RPBE gives monoclinic IrPtGeSi in P2<sub>1</sub>/m (-1.5% uniaxial strain along [010]) a density of states within about 0.2 eV of the Fermi level of 0.151 states/eV per atom. GGA-PBEsol predicts that hexagonal NbMoSe<sub>2</sub>Te<sub>2</sub> in P-6m2 has a density of states within about 0.2 eV of the Fermi level of 0.816 states/eV per atom. r²SCAN gives orthorhombic Ni<sub>2</sub>LiAg<sub>3</sub>H<sub>4</sub> in Amm2 a density of states within about 0.2 eV of the Fermi level of 0.220 states/eV per atom. GGA-PBE gives beta-LiAl (at 8 GPa) a density of states within about 0.2 eV of the Fermi level of 0.160 states/eV per atom and a mean Fermi velocity of 5.316 10⁵ m/s. LDA+SOC gives trigonal TaZrCN in P3m1 (+2.4% uniaxial strain along [1-100], other dimensions held) a density of states within about 0.2 eV of the Fermi level of 0.711 states/eV per atom and a mean Fermi velocity of 2.940 10⁵ m/s. GGA-PBE gives CeLaTa2Se2 in P4mm a density of states within about 0.2 eV of the Fermi level of 1.352 states/eV per atom. RPBE gives hcp Li (+3.6% shear strain between [11-20] and [1-100]) a density of states within about 0.2 eV of the Fermi level of 0.487 states/eV per atom, a mean Fermi velocity of 7.721 10⁵ m/s, an energy relative to the unstrained cell of 0.661 meV/atom and a shear stress of 0.241 GPa. r²SCAN predicts that Cr2AlC MAX phase in P63/mmc has a density of states within about 0.2 eV of the Fermi level of 0.726 states/eV per atom. LDA (VWN) predicts that tetragonal MoGeSi in I4mm has a density of states within about 0.2 eV of the Fermi level of 0.134 states/eV per atom. LDA predicts that Pt3Ge in C2/m (at 3 GPa) (remark: doubtful) has a density of states within about 0.2 eV of the Fermi level of 0.228 states/eV per atom. revPBE gives tetragonal BaIn<sub>4</sub>Si<sub>3</sub> in P4/mmm a density of states within about 0.2 eV of the Fermi level of 0.457 states/eV per atom. GGA-PBE predicts that rock-salt CdTe has a density of states within about 0.2 eV of the Fermi level of 0.438 states/eV per atom and a mean Fermi velocity of 5.681 10⁵ m/s. GGA-PBE predicts that β-MgPd<sub>3</sub> in Pm-3m has a density of states within about 0.2 eV of the Fermi level of 1.003 states/eV per atom, a shear modulus (Hill average) of 39.48 GPa, a Young's modulus (Hill average) of 107.6 GPa, an elastic constant C11 of 156.6 GPa, an elastic constant C12 of 117.0 GPa and an elastic constant C44 of 62.51 GPa. GGA-PBEsol predicts that tetragonal TiCd in P4/nmm (on the lattice of TiAg) has a density of states within about 0.2 eV of the Fermi level of 0.764 states/eV per atom. GGA-PBEsol gives tetragonal Sr<sub>2</sub>SnNbO<sub>6</sub> in P4/mmm (at 9 GPa) a density of states within about 0.2 eV of the Fermi level of 0.315 states/eV per atom. PBE+D3(BJ) gives trigonal MoReS<sub>3</sub>Se in P3m1 (-3% biaxial strain in the (0001) plane) a density of states within about 0.2 eV of the Fermi level of 0.252 states/eV per atom, an energy relative to the unstrained cell of 21.21 meV/atom and a mean in-plane stress, positive in tension of -7.362 GPa. GGA-PBE predicts that hexagonal WReS<sub>4</sub> in P-6m2 (on the lattice of WReSe4) has a density of states within about 0.2 eV of the Fermi level of 0.438 states/eV per atom. LDA gives monoclinic SnPbSi in Cm a density of states within about 0.2 eV of the Fermi level of 0.059 states/eV per atom. LDA predicts that a nanosheet of HfVS<sub>4</sub> has a density of states within about 0.2 eV of the Fermi level of 0.572 states/eV per atom, a spin polarisation near the Fermi level of 48.90 % and a largest spin moment on one atom of 0.691 μB. GGA-PBEsol predicts that AlVN2H in P-6m2 (+2% biaxial strain in the (0001) plane, other dimensions held) has a density of states within about 0.2 eV of the Fermi level of 0.244 states/eV per atom, a spin polarisation near the Fermi level of -39.83 %, a largest spin moment on one atom of 0.731 μB, an energy relative to the unstrained cell of 9.636 meV/atom and a mean in-plane stress, positive in tension of 8.670 GPa. GGA-PBE gives Hf2ZrN2 in R-3m a density of states within about 0.2 eV of the Fermi level of 0.370 states/eV per atom. GGA-PBEsol gives cubic LaH<sub>2</sub> (+0.75% uniaxial strain along [001]) a density of states within about 0.2 eV of the Fermi level of 0.319 states/eV per atom, a mean Fermi velocity of 5.058 10⁵ m/s, an energy relative to the unstrained cell of 0.136 meV/atom and a uniaxial stress, positive in tension of 0.403 GPa. LAK predicts that TaNbAsP in Imm2 (at 10 GPa) has a density of states within about 0.2 eV of the Fermi level of 0.139 states/eV per atom. GGA-PBE predicts that cubic NbRh<sub>3</sub> in Pm-3m has a density of states within about 0.2 eV of the Fermi level of 0.591 states/eV per atom, a mean Fermi velocity of 5.092 10⁵ m/s, a shear modulus (Hill average) of 149.3 GPa, a Young's modulus (Hill average) of 374.4 GPa, an elastic constant C11 of 401.5 GPa and an elastic constant C12 of 179.7 GPa.